- heavily titanium-doped silicon (Fd-3m, 3.12% of sites substituted, 1.5×10²¹ cm⁻³), neutral dopants in a periodic supercell, undoped r2SCAN lattice parameters, without SOC: LAK on r2SCAN geometries (remark: not checked against measurements; the conduction band edge is ill-defined) shift with doping of the lowest-lying state of the split conduction band minimum (CBM) -0.245 eV, spectral weight of the lowest level of the split conduction band edge 48 %, shift of the second-lowest split CBM level upon doping 0.298 eV, fraction of conduction-band-edge spectral weight in the second lowest of the split levels 23 %, ΔE on doping (3rd-lowest sublevel of the split CB edge) 0.672 eV, spectral weight of the third-lowest level into which the conduction band edge splits 17 %
- Se-substituted SiGe (F-43m, Ge-site dopant fraction 6.25%, dopant concentration 1.5×10²¹ cm⁻³), chemically ordered alloy, periodic neutral impurities, r2SCAN lattice of the undoped host, spin-orbit coupling neglected: LAK on r2SCAN geometries (remark: not checked against measurements; its carriers are neither clearly free nor bound; the conduction band edge is ill-defined) shift with doping of the lowest-lying state of the split conduction band minimum (CBM) -0.389 eV, spectral weight of the lowest level of the split conduction band edge 58 %, shift of the second-lowest split CBM level upon doping 0.218 eV, fraction of conduction-band-edge spectral weight in the second lowest of the split levels 36 %
- heavily lead-doped 4H-SiC (P6_3mc) with 1.56% carbon-site substitution (7.6×10²⁰ cm⁻³), neutral dopant in a periodic supercell, hexagonal site with 4 Si neighbors, undoped r2SCAN lattice parameters, 3m site symmetry, without SOC: TASK on r2SCAN geometries (remark: not checked against measurements; another form is close in energy, and other methods may prefer it) shift with doping of the lowest-lying state of the split conduction band minimum (CBM) -0.255 eV, spectral weight of the lowest level of the split conduction band edge 26 %, shift of the second-lowest split CBM level upon doping 0.049 eV, fraction of conduction-band-edge spectral weight in the second lowest of the split levels 69 %
- HfS2 (P-3m1) with Cl on 2.08% of the S sites (6.2×10²⁰ cm⁻³), bulk layered crystal, periodic array of neutral dopants, at the undoped r2SCAN+rVV10 lattice, no spin-orbit coupling: HSE06 on r2SCAN+rVV10 geometries (remark: not checked against measurements) shift with doping of the lowest-lying state of the split conduction band minimum (CBM) -0.102 eV, spectral weight of the lowest level of the split conduction band edge 26 %, shift of the second-lowest split CBM level upon doping -0.026 eV, fraction of conduction-band-edge spectral weight in the second lowest of the split levels 62 %, ΔE on doping (3rd-lowest sublevel of the split CB edge) 0.119 eV, spectral weight of the third-lowest level into which the conduction band edge splits 11 %
- 4H-SiC (space group P6₃mc) in which Ti replaces 6.25% of the C atoms (3.0×10²¹ cm⁻³), periodically repeated neutral dopants, k site coordinated by 4 Si, r2SCAN lattice constants of the pristine host, site symmetry m, no SOC: TASK on r2SCAN geometries (remark: not checked against measurements; the structure may be peculiar to so small a cell; the conduction band edge is ill-defined) shift with doping of the lowest-lying state of the split conduction band minimum (CBM) -1.331 eV, spectral weight of the lowest level of the split conduction band edge 10 %, shift of the second-lowest split CBM level upon doping -0.218 eV, fraction of conduction-band-edge spectral weight in the second lowest of the split levels 21 %, ΔE on doping (3rd-lowest sublevel of the split CB edge) -0.060 eV, spectral weight of the third-lowest level into which the conduction band edge splits 17 %
- 2H-WS2 (space group P63/mmc) with Sn replacing 4.17% of the W atoms (7.7×10²⁰ cm⁻³), bulk layered compound, periodic impurities in the neutral charge state, lattice vectors from r2SCAN+rVV10 before doping, SOC off: r2SCAN on r2SCAN+rVV10 geometries (remark: not checked against measurements; its carriers are neither clearly free nor bound) shift with doping of the lowest-lying state of the split conduction band minimum (CBM) -0.215 eV, spectral weight of the lowest level of the split conduction band edge 10 %, shift of the second-lowest split CBM level upon doping -0.125 eV, fraction of conduction-band-edge spectral weight in the second lowest of the split levels 16 %, ΔE on doping (3rd-lowest sublevel of the split CB edge) 0.004 eV, spectral weight of the third-lowest level into which the conduction band edge splits 34 %
- Ga-doped ZnTe (F-43m, 5.6×10²⁰ cm⁻³, 3.12% of Zn sites substituted), ordered doping with neutral centers, lattice parameters constrained to undoped r2SCAN+rVV10 values, excluding spin-orbit coupling: DFT (r2SCAN) (remark: not checked against measurements; its carriers are neither clearly free nor bound; the conduction band edge is ill-defined) shift due to doping of the lowest-lying minority-spin state of the split conduction band minimum (CBM) -0.306 eV, spectral weight (SW) of the lowest-energy minority-spin level arising from CBM splitting 37 %, shift due to doping of the second-lowest minority-spin level arising from the splitting of the conduction band minimum (CBM) 0.085 eV, 2nd-lowest E_c sublevel spectral weight (minority spin) 60 %
- Ca-substituted InAs (F-43m, In-site dopant fraction 6.25%, dopant concentration 1.1×10²¹ cm⁻³), ordered doping with neutral centers, lattice parameters constrained to undoped r2SCAN+rVV10 values, excluding spin-orbit coupling: DFT (r2SCAN) (remark: not checked against measurements) shift with doping of the lowest-lying state of the split conduction band minimum (CBM) -1.770 eV, spectral weight of the lowest level of the split conduction band edge 9 %, shift of the second-lowest split CBM level upon doping 0.267 eV, fraction of conduction-band-edge spectral weight in the second lowest of the split levels 85 %
- Zn-doped 3C-SiC (F-43m) with 3.12% of the C sites substituted (1.5×10²¹ cm⁻³), neutral dopants in a periodic supercell, undoped r2SCAN lattice parameters, without SOC: TASK on r2SCAN geometries (remark: not checked against measurements) shift due to doping of the lowest-lying minority-spin state of the split conduction band minimum (CBM) -0.063 eV, spectral weight (SW) of the lowest-energy minority-spin level arising from CBM splitting 30 %, shift due to doping of the second-lowest minority-spin level arising from the splitting of the conduction band minimum (CBM) 0.198 eV, 2nd-lowest E_c sublevel spectral weight (minority spin) 64 %
- Ge_N-doped cubic BN (F-43m) at 3.12% N-site occupancy (2.7×10^21 cm^-3), non-SOC calculation, ordered array of charge-neutral dopants, undoped r2SCAN cell parameters, dopant point group 3m: TASK on r2SCAN geometries (remark: not checked against measurements; another form is close in energy, and other methods may prefer it) shift due to doping of the lowest-lying minority-spin state of the split conduction band minimum (CBM) -0.083 eV, spectral weight (SW) of the lowest-energy minority-spin level arising from CBM splitting 31 %, shift due to doping of the second-lowest minority-spin level arising from the splitting of the conduction band minimum (CBM) 0.108 eV, 2nd-lowest E_c sublevel spectral weight (minority spin) 65 %